Calculated properties

When heavily doped InSb (F-43m) with 6.25% substitution of Sb by Te ([Te] = 9.0×10²⁰ cm⁻³) (neutral dopant repeated periodically, cell clamped at the dopant-free r2SCAN+rVV10 lattice, SO coupling ignored) is calculated with HSE06 on r²SCAN geometries (remark: this method missed its lab check), the rise of the absorption edge (undoped host with as many electrons in rigid bands) is 1.222 eV, the optical effective mass (undoped host with as many electrons in rigid bands) is 0.201 m_e and the unscreened plasma energy (undoped host with as many electrons in rigid bands) is 2.49 eV.
We ran rev-vdW-DF2 on the conversion of Al(N(CH$_3$)$_2$)F(ad) to AlF(ad) + N(CH$_3$)$_2$(ad) on the mixed Al/Ru termination of RuAl(110) (remark: this method missed its lab check) and found that its activation barrier from the adsorbed reactant is 0.45 eV.
We ran DD-PBE0 on HSE06 geometries on $\mathrm{Cu_{Y}}$ in cubic Y$_2$O$_3$ (charge -1, spin 1/2, on the Y site with 6 O at a mean 2.28 Å, about C1 symmetry, nucleus: Y with 6 O at 2.24 to 2.37 Å, 3.33 Å from the atom with the most spin) (remark: hardly checked against measurements for such a metal; the isotropic part lacks core polarization) and found that its isotropic ⁸⁹Y hyperfine coupling a is 1.05 MHz and its axial ⁸⁹Y hyperfine coupling b (A∥ = a + 2b) is -0.16 MHz.
When a Co atom (bonded to 5 C, and to 4 Mo of the surface) of intact adsorbed CoCp2 on adsorbate-free Mo (110) facet (surface concentration Γ = 0.89 nm⁻²) is calculated with RPBE ΔSCF on r²SCAN+rVV10 geometries (remark: its lab check passed, but had no case like this; partly dissociated, with a bond stretched by over 18%; its calibration, in a metal, may not carry over; less sure for a transition metal in a compound), the core-level Co 2p3/2 binding energy (from the Fermi level, calibrated to one measured line) is 778.66 eV.
We ran r2SCAN on the $\mathrm{B_{Si}}$-$\mathrm{La_{Hf}}$ associate in zircon-type HfSiO$_4$ (charge -1, Cs symmetry, local vibrational mode: the highest of 2, in a phonon gap) (remark: its lab check passed, but had no case like this) and found that its harmonic wavenumber is 743 cm-1 and its harmonic wavenumber (¹⁰B in place of ¹¹B at the defect's B) is 769 cm-1.
When the $\mathrm{As_{N}}$-$\mathrm{Ca_{Ga}}$ associate in wurtzite GaN (charge 0, spin 1/2, about C3v symmetry, nucleus: As with 3 Ga at 2.28 Å and 1 Ca at 2.63 Å, part of the defect and with the most spin) is calculated with PBEsol on HSE06 geometries (remark: the isotropic part lacks core polarization; in a test radical the isotropic part was over 25% off the all-electron value), the isotropic ⁷⁵As hyperfine coupling a is 4.66 MHz and the axial ⁷⁵As hyperfine coupling b (A∥ = a + 2b) is 193 MHz.
We ran PBEsol ΔSCF on r²SCAN+rVV10 geometries on a C atom (bonded to 2 O and C) of intact adsorbed acetic acid on pristine anatase TiO$_2$(101) (surface concentration Γ = 0.86 nm⁻²) (remark: less sure, as electrons probably drifted into a level that the hole pulls down) and found that its core-level C 1s binding energy (from the vacuum level of the adsorbate-free surface, calibrated to one measured line) is 294.69 eV.
When Sr on Ga's site in beta-Ga2O3 (C2/m) (octahedral Ga site, charge -1) is calculated with r2SCAN, the distance from Sr to O (the nearest O) is 2.26 Å, the stretching force constant between Sr and O (the nearest O) is 8.1 eV/Å², the distance from Sr to O (the 2nd to 3rd nearest O) is 2.31 Å, the stretching force constant between Sr and O (the 2nd to 3rd nearest O) is 6.7 eV/Å², the distance from Sr to O (the 4th nearest O) is 2.40 Å and the stretching force constant between Sr and O (the 4th nearest O) is 4.3 eV/Å².
When the gas-phase dissociation ScCl2(NEt2) → ScCl(NEt2) + Cl is calculated with CCSD(T)//ωB97X-D3(BJ) (remark: not checked against measurements), the bond dissociation energy at 0 K is 5.46 eV.
When an O atom (neighbours Zn at 1.91 Å (which has 5 O), Zn at 1.96 Å (4 O), In at 2.12 Å (5 O); 2.52 Å from the defect) at interstitial H (charge -1; as H on metal; nearest metals Zn at 1.8 Å, In at 1.9 Å, Zn at 2.3 Å, Zn at 2.9 Å and In at 3.5 Å) in non-crystalline In-Zn oxide of metal composition In:Zn = 2:1 is calculated with LAK ΔSCF on r²SCAN geometries (remark: not checked against measurements; a learned potential made the glass; usually not the lowest form at this charge; without the cell's charged background, about 0.2 eV higher per unit of positive charge), the core-level O 1s binding-energy shift (relative to its element's mean in the defect-free film) is -0.44 eV.
We ran RPBE on Zr diffusion in bulk fcc Al (remark: the same calculation in r2SCAN missed its lab check) and found that its activation energy including any defect formation is 1.77 eV.
We ran PBEsol on r²SCAN geometries on Hf migration by the vacancy mechanism in V2AlC (P63/mmc) (on Al's site, paired with a vacancy of Al) (remark: the same calculation in r2SCAN missed its lab check; diffusion in real samples may be far faster) and found that its activation energy of diffusion with equilibrium vacancies (against bulk Al) is 3.81 eV.
We ran PBEsol on the Bi solute atom at the (111) surface of Cu (Fm$\bar{3}$m) (close-packed B step (triangular riser) of the non-reconstructed (332) vicinal face, 11.7 Å terrace width, Bi line density 1 per 7.6 Å of step, reference state: Bi dopant in a topmost-layer Cu site midway across the terrace) (remark: not checked against measurements; sensitive to the k-mesh) and found that its site energy (in place of a step-edge Cu atom) is -0.48 eV, its site energy (in place of a top-layer Cu atom at the step's foot) is 1.49 eV, its site energy (attached to the step as an adatom, with the extra Cu atom at the bulk's energy) is -0.27 eV and its site energy (as an adatom on the terrace, with the extra Cu atom at the bulk's energy) is 0.39 eV.
When the reaction Co(iPr-dad)2* → Co(CH3CH(CH3)NCHCNCH(CH3)CH3)(iPr-dad)* + H* on Si-terminated CoSi2(111) precovered with 6.1 H per nm² (1.49 nm² cell, iPr-dad: 1,4-diisopropyl-1,4-diazabutadiene) is calculated with harmonic transition-state theory on r²SCAN+rVV10//rev-vdW-DF2 (remark: the same calculation in rev-vdW-DF2 missed its lab check on clean surfaces' barriers; any barrier to entering the layer is left out; may be too fast, as any rise to the separated fragments isn't counted), the log10 of the reaction probability per collision from the gas (300 °C, if the layer doesn't block it) is -7.2.
When an In atom (bonded to 6 O at 2.06 to 2.30 Å) (the lower in coupling of 2 such) in non-crystalline In-Ga oxide of metal composition In:Ga = 2:1 (sample 7, generated by quenching, no defect introduced) is calculated with HSE06 on r²SCAN geometries (remark: such values missed their lab check, which had only other elements; a learned potential made the glass), the quadrupole coupling C_Q of ¹¹⁵In is -245 MHz.
When the reaction O-H* + (O)2TaCl3* → (O)3TaCl2* + HCl (later ligand exchange; following O-H* + TaCl5 → O-TaCl4* + HCl and then O-H* + O-TaCl4* → (O)2TaCl3* + HCl; the grafted Ta is bonded to two O and one OH of the surface) on hydroxylated α-Al$_2$O$_3$ (0001) with a bridging OH density of 15.3 nm⁻² (slab area 1.37 nm² per cell) is calculated with r²SCAN+rVV10 (remark: this method missed its lab check on barriers), the activation barrier is 1.00 eV, the reverse barrier (from an intermediate) is 0.17 eV and the overall barrier (largest rise from any state to a later one, desorption included) is 1.54 eV.